zinc oxide, nitrogen–indium complex (N_O–In_Zn), charge +1, spin 1/2, about C1 symmetry, nucleus: Zn with 3 O at 1.93 to 1.96 Å and 1 N at 2.12 Å, 2.12 Å from the atom with the most spin by DD-PBE0 on HSE06 geometries => CQ(⁶⁷Zn) 36.2 MHz, net unpaired spin inside the atomic Voronoi polyhedron 0.065 electrons
ordered In₀.₇₅Al₀.₂₅As (P-43m, #215), rhenium at the indium position, an ordered alloy by HSE06 hybrid DFT (remark: a charge may not be stable) => upper limit of the stable charge-state range 2 e
gaseous SiMe(OEt)2, name: diethoxo(methyl)silicon by binary-encounter-Bethe (BEB) theory on G0W0 levels//ωB97X-D3(BJ) (remark: not checked against measurements) => 50 eV total electron ionisation (EI) cross-section 20.2 Å², 70 eV total electron ionisation (EI) cross-section 21.6 Å², 100 eV total electron ionisation (EI) cross-section 21.1 Å², 200 eV total electron ionisation (EI) cross-section 16.9 Å², 500 eV total electron ionisation (EI) cross-section 9.93 Å², 1000 eV total electron ionisation (EI) cross-section 6.03 Å²
low-density a-InGaZnO₄ model with ρ = 4.75 g·cm⁻³, In atom (neighbours O at 2.17, 2.18, 2.20 and 2.30 Å; nearest metal Zn at 3.07 Å; 5.39 Å from the defect) with the most spin in its sphere at an O vacancy (charge +1; the missing O was bonded to 1 In, 1 Ga and 2 Zn; nearest metals Ga at 2.0 Å, In at 2.1 Å, Zn at 2.7 Å, Zn at 2.8 Å and In at 3.3 Å) by HSE06 on r2SCAN geometries (remark: not checked against measurements; a learned potential made the glass; this method's Ga and In couplings were 30 to 70% too small in two measured radicals; the isotropic part lacks core polarization; this form is never the stable one in HSE06) => isotropic ¹¹⁵In HFCC 3921 MHz, principal value of A(¹¹⁵In) with the smallest magnitude 3862 MHz, ¹¹⁵In HFCC (intermediate-magnitude principal component) 3865 MHz, largest-magnitude principal value of the ¹¹⁵In hyperfine tensor 4037 MHz
(0001)-oriented 4H-SiC in which every outermost silicon atom carries one hydrogen atom, etch step (*C)3Si• + SF4(g) → (*C)3SiF + SF3(g) (the dangling bond taking F from SF4), 0.98 nm² cell by HSE06-D3(BJ)//r2SCAN+rVV10 with a CCSD(T) cluster correction (remark: not checked against measurements; a structure isn't fully relaxed; on the hexagonally stacked one of this polytype's two terraces) => reaction energy ΔEr (free reactants → free products) -2.63 eV, desorption energy of the gas-phase product 0.25 eV
Cl:CdSe in the wurtzite (P6₃mc) phase at [Cl] = 1.1×10²¹ cm⁻³ (6.25% of the Se sites), periodic array of neutral dopants, at the undoped r2SCAN+rVV10 lattice, no spin-orbit coupling by r2SCAN meta-GGA (remark: the same calculation in HSE06 missed its lab check) => ΔEBM (pristine host, rigid-band model, equal electron density) 1.556 eV, optical mass m_opt of the unperturbed host bands filled to the same electron concentration 0.470 m0, bare plasma frequency ωp of the pristine host under rigid-band n-type doping to the same carrier density 1.80 eV
aqueous cleavage of the Ge-Ge bond of GeH3-GeH3 (a cluster model of germanium) by F⁻ with NH4⁺, 3 further explicit waters, etchant at 1 mol/L, its parts already together, direct path with no adduct by ωB97M-V/C-PCM//B3LYP-D4 (remark: this method missed its lab check; no saddle was found, so a constrained structure stands in for it) => relative Gibbs free energy of TS1 (Ge-F bond making, Ge-Ge bond breaking, 25 °C, separated reactants = 0) 144.2 kJ mol⁻¹, Gibbs free energy change ΔG on going from the separated reactants to the second TS (Ge–O bond formation) at 25 °C 142.1 kJ mol⁻¹
monoclinic zirconia (P2₁/c, #14), oxygen–titanium complex (Oᵢ–Ti_Zr), charge -1, spin 1/2, about C1 symmetry, nucleus: O with 1 O at 2.04 Å and 3 Zr at 2.09 to 2.22 Å, 2.04 Å from the atom with the most spin by r2SCAN on HSE06 geometries (remark: this charge is never the stable one) => ¹⁷O quadrupolar coupling constant CQ -4.29 MHz, net unpaired spin inside the atomic Voronoi polyhedron 0.390 electrons